Compound	Space group	System	Functional	Remark	Result	measured
Pt5Cu (100) surface	C2/m	11.6 Å slab	DFT (r2SCAN)	-	electronic density of states near the Fermi level (within about 0.2 eV) 1.189 states/eV per atom	-
LiO3	Imm2	(010) surface, 12.4 Å film	optB88-vdW	doubtful: it includes the strain energy of another functional's geometry	surface energy per unit area 0.74 J/m²	-
Ag2RhBr6	P-31m	neutral oxygen interstitial, 27-atom cell, chemical potentials of the pure elements	SevenNet-l3i5 (machine-learned potential)	doubtful: it includes the strain energy of another functional's geometry	E_form 0.96 eV	-
Y2Rh3GaGe4	P-4m2	substitutional cadmium on the gallium site, substitution level 1/4	DFT (r2SCAN)	-	energy of substitution 0.46 eV	-
Sc4Ru2NiGa	R-3m	-	DFT (r2SCAN)	-	electronic density of states near the Fermi level (within about 0.4 eV) 0.491 states/eV per atom	-
ZrCoSi3	Cmmm	(100) surface, 5.7 Å film	hybrid DFT (HSE06)	-	vacuum work function 4.70 eV	-
cubic perovskite BZO	-	-	DFT (r2SCAN)	-	unit-cell edge length a 4.205 Å	a = 4.19 Å
Mg4Pt2PdAg (11-20) surface	R-3m	4.5 Å slab	hybrid DFT (HSE06)	-	vacuum work function 3.79 eV	-
La2BiS	R-3m	substitutional strontium on the lanthanum site, substitution level 1/14	DFT (r2SCAN)	-	energy of substitution 0.26 eV	-
Hf3ZrPd2 (110) surface	P4mm	9.3 Å slab	DFT (r2SCAN)	-	electronic density of states near the Fermi level (within about 0.2 eV) 0.700 states/eV per atom	-
MoTlOCl4	-	substitutional nitrogen on the oxygen site in a sheet, substitution level 1/4	HSE03	-	calculated widest gap in the density of states around E_F 1.335 eV; calculated gap between the highest occupied and lowest unoccupied levels 1.335 eV; net spin magnetisation per cell 3 Bohr magnetons; maximum local spin moment 0.476 Bohr magnetons	-
TaS2 (tantalum(IV) sulfide)	R-3m	substitutional magnesium on the tantalum site, substitution level 1/8	r²SCAN+rVV10	-	energy of substitution 0.26 eV	-
BaIrRhB2	I-4m2	-	HSE12s	-	calculated E_gap 0.00 eV	-
CrB-type strontium monogermanide (001) surface	Cmcm	6.2 Å slab	DFT (PBEsol)	-	vacuum work function 2.95 eV	-
Au3InSb2 (100) surface	I4/mmm	5.9 Å slab	r²SCAN+SOC	-	vacuum work function 4.56 eV	-
YTaN2O	Ima2	-	MACE-MPA-0+D3(BJ) (machine-learned potential)	-	V/N 12.5 A^3/atom	-
Rh2P2SeS	P2_1	-	hybrid DFT (HSE06)	-	median optical transition energy 4.585 eV; excess enthalpy over a mechanical mixture of P213 RhPSe and P213 RhPS 14.90 meV per atom	-
Zn2InAl2	I4/mmm	-	BEEF-vdW	-	V/N 19.4 A^3/atom	-
Pb7S3Se2Te2	P1	-	hybrid DFT (HSE06)	-	calculated widest gap in the density of states around E_F 0.749 eV; calculated gap between the highest occupied and lowest unoccupied levels 0.749 eV	-
Pt7In	Fm-3m	substitutional germanium on the indium site, substitution level 1/4	r²SCAN+SOC	-	electronic density of states near the Fermi level (within about 0.4 eV) 0.934 states/eV per atom	-
TiPtSi	P6_3mc	neutral platinum-on-silicon antisite, supercell size: 36 atoms	DFT (r2SCAN)	-	average nearest-neighbor outward relaxation at the defect site 0.020 Å; maximum displacement of a host atom from its unrelaxed position 0.274 Å	-
MgV2O6	C2/m	-	HISS	doubtful: a label or description may not fit the structure that was computed	calculated widest gap in the density of states around E_F 4.901 eV; calculated gap between the highest occupied and lowest unoccupied levels 4.901 eV	-
Ca2CuFeO3S (100) surface	P4/nmm	7.5 Å slab	DFT (r2SCAN)	-	surface energy per unit area 0.87 J/m²	-
Fe3Pd5	Cmmm	-	DFT (PBEsol)	-	unit-cell edge length a 7.530 Å; cell length b 7.643 Å; lattice parameter c 3.778 Å; volumetric mass density 10.69 g/cm³; avg. NN distance r_NN 2.633 Å; average bond length from Pd to its 12 closest atoms 2.684 Å	-